When Mo on Al's site in wurtzite AlN (P63mc) (net spin 1 μB at charge +2 and 2 μB at charge +1) is calculated with r2SCAN (remark: from an extrapolated curve; such barriers missed their lab check, and real ones can be far lower), the classical hole-capture energy barrier from the crossing of the configuration-coordinate curves, initial charge +1 is 0.08 eV.

We ran RPBE on an ordered alloy with V substituting for 1 of 16 Mo atoms in molybdenum (Im-3m) (uncharged Mo15V ordered cell, symmetry Pm-3m, pulled along [100] under uniaxial stress) (remark: not checked against measurements; earlier instabilities weren't tested) and found that its theoretical tensile strength, taken at the first true-stress peak is 27.1 GPa and its engineering strain corresponding to the ideal tensile strength is 12.5 %.

When Al on Hf's site next to Si on Hf's site in HfO2 (Pca21) (in its lowest form at each charge) is calculated with DD-r2SCAN (remark: not checked against measurements), the (3-/1-) transition level above the valence band is 5.71 eV, the rate of change with pressure of E_T − E_V for the (-1/-3) level is 26 meV/GPa and the pressure coefficient of the (-1/-3) transition level relative to the conduction band, as depth below the CBM is -14 meV/GPa.

When a Si atom (bonded to 2 O at 1.61 to 1.62 Å, 1 N at 1.70 Å and 1 Si at 2.33 Å; bonded to the added N; 1.3 Å into the amorphous SiO2 from the interface) at a Si dangling bond (backed by two O and one Si) with added NH2 (charge 0; 1.7 Å into the amorphous SiO2 from the interface) in a stack of SiO2 on Si(110) is calculated with HSE06 (remark: one small model of the interface), the ground-state intrinsic atomic orbital (IAO) charge on the silicon atom is 1.45 e.

When a Ga atom (bonded to 4 O; 3.35 Å from the defect) (the higher in coupling of 2 such) at interstitial H (charge -1; as H on metal; nearest metals Ga at 1.8 Å, In at 1.9 Å, Ga at 3.1 Å, Ga at 3.3 Å and Ga at 3.3 Å) in amorphous In-Ga-Zn oxide (In:Ga:Zn = 1:3:2) is calculated with HSE06 on r2SCAN geometries (remark: such values missed their lab check; a learned potential made the glass; usually not the lowest form at this charge; includes a lasting rearrangement of the glass), the ⁷¹Ga quadrupole coupling constant (C_Q) is 14.3 MHz.

We ran PBEsol on r2SCAN geometries on Bi diffusion via vacancies in titanium mononitride (Fm-3m) (substitutional on the N site, paired with a N vacancy, chemical potentials limited by the elemental phases or spontaneous vacancy formation, competing compounds neglected) (remark: the same calculation in r2SCAN missed its lab check; diffusion in real samples may be far faster) and found that its activation energy of diffusion with equilibrium vacancies, Ti-rich is 2.69 eV and its activation energy of diffusion with equilibrium vacancies, N-rich is 5.22 eV.

We ran DD-r2SCAN on an Al(Si)-Sn(Si) pair in α-quartz silicon dioxide (P3221) (overall spin moment 2 μB when the defect charge is +1, 1 μB when it is 0, metastable arrangement when it is 0) (remark: such values missed their lab check) and found that its E(q = +1, R_eq of q = 0) − E(q = +1, R_eq of q = +1) is 1.51 eV, its HR factor, q = +1, starting at the q = 0 geometry is 44, its effective harmonic phonon energy of the q = +1 potential energy curve in the +1/0 configuration coordinate diagram is 29 meV, its E(q = 0, R_eq of q = +1) − E(q = 0, R_eq of q = 0) is 1.81 eV, its HR factor, q = 0, starting at the q = +1 geometry is 44 and its effective harmonic phonon energy of the q = 0 potential energy curve in the +1/0 configuration coordinate diagram is 35 meV.

When the decomposition of *HCOOH to *HCO and *OH on CH2CHCH2-modified Rh(111) (CH2CHCH2 coverage 3.0 nm⁻²) (slab cell with a surface area of 1.01 nm²) is calculated with harmonic transition-state theory on rev-vdW-DF2 (remark: this method missed its lab check on clean surfaces' barriers), the log10 of the forward rate constant in s⁻¹ at 200 °C is 8.8, the log10 of the forward rate constant in s⁻¹ at 300 °C is 9.3 and the log10 of the forward rate constant in s⁻¹ at 400 °C is 9.8.

We ran r2SCAN on an Y(Al)-V(O) pair in α-aluminium oxide (R-3c) (overall spin moment 1 μB when the defect charge is -1, 0 μB when it is -2) (remark: the spin is unsure; a lower electronic state was found; such values missed their lab check) and found that its E(q = -1, R_eq of q = -2) − E(q = -1, R_eq of q = -1) is 1.18 eV, its HR factor, q = -1, starting at the q = -2 geometry is 19, its effective harmonic phonon energy of the q = -1 potential energy curve in the -1/-2 configuration coordinate diagram is 52 meV, its E(q = -2, R_eq of q = -1) − E(q = -2, R_eq of q = -2) is 1.10 eV, its HR factor, q = -2, starting at the q = -1 geometry is 17 and its effective harmonic phonon energy of the q = -2 potential energy curve in the -1/-2 configuration coordinate diagram is 52 meV.

When the aqueous cleavage of the Ge-O bond of Ge(SiH3)3-OH (a cluster model of SiGe) by HF with H3O⁺ (3 further explicit waters, etchant at 1 mol/L, its parts already together, associative path) is calculated with ωB97M-V/C-PCM//B3LYP-D4 (remark: this method missed its lab check; no saddle was found, so a constrained structure stands in for it), the relative Gibbs energy of TS1 (Ge-F bond forming and H transfer, 25 °C, separated reactants taken as zero) is 29.7 kJ mol⁻¹.

When Cl_i in a-In-Ga-O (In:Ga = 1:2) (at a site where it relaxes in charge state -1 to a chloride ion with one Cl–Ga bond of 2.62 Å and two Cl–In bonds of 2.81 and 2.83 Å, Fermi level at the CBM, relative to ½Cl2) is calculated with DD-PBE0 (remark: a learned potential made the glass; not checked against measurements; one site in one model), the formation energy in charge state -1 is -1.16 eV.

When a Cu(Zn)-S(O) pair in wurtzite zinc(II) oxide (P63mc) (charge 0, spin 1/2, about Cs symmetry, nucleus: Zn with 3 O at 1.96 Å and 1 S at 2.25 Å, 3.66 Å from the atom with the most spin, mean of 2 alike) is calculated with r2SCAN on HSE06 geometries, the quadrupole coupling constant of ⁶⁷Zn is 8.23 MHz and the net spin within the atom's Voronoi cell is 0.003 electrons.

We ran r2SCAN on HSE06 geometries on a pair made of a substitutional Au impurity and a vanadium interstitial in elemental silicon-I (charge +1, spin 1/2, about C2v symmetry, nucleus: Si with 4 Si at 2.36 to 2.37 Å, 4.73 Å from the atom with the most spin, mean of 2 alike) (remark: the ground state is unsure; may be spin-contaminated; the isotropic part lacks core polarization) and found that its A_iso(²⁹Si) is 22.1 MHz and its ²⁹Si anisotropic hyperfine parameter b (with A∥ = a + 2b) is 3.74 MHz.

We ran rev-vdW-DF2 on interstitial N in the Ru(10-11) subsurface (adsorbate density 4.5 N nm⁻² (3/cell), lowest-energy position of the weakest-bound atom for depths from 2.15 to 4.3 Å, remaining adsorbates on the surface) and found that its z(N) − z(top atoms of clean surface) is -3.11 Å, its distance from the nitrogen atom to its nearest ruthenium neighbor is 1.99 Å, its shortest distance from this nitrogen atom to another nitrogen atom of the layer is 4.23 Å and its net charge on nitrogen (Bader partitioning) is -1.03 e.

We ran HISS on the Cl(O) defect in cubic yttrium(III) oxide (overall spin moment 0 μB when the defect charge is +1, 1 μB when it is 0) (remark: such values missed their lab check) and found that its E(q = +1, R_eq of q = 0) − E(q = +1, R_eq of q = +1) is 1.39 eV, its HR factor, q = +1, starting at the q = 0 geometry is 36, its effective harmonic phonon energy of the q = +1 potential energy curve in the +1/0 configuration coordinate diagram is 34 meV and its effective harmonic phonon energy of the q = 0 potential energy curve in the +1/0 configuration coordinate diagram is 35 meV.

We ran PBEsol on HSE06 geometries on a Ca(Ga)-V(N) pair in wurtzite gallium(III) nitride (P63mc) (charge +1, spin 1/2, about Cs symmetry, nucleus: Ga with 4 N at 1.93 to 1.99 Å, 3.04 Å from the atom with the most spin, mean of 2 alike) and found that its nuclear quadrupole coupling constant (NQCC) of gallium-69 is 13.0 MHz and its net spin within the atom's Voronoi cell is 0.005 electrons.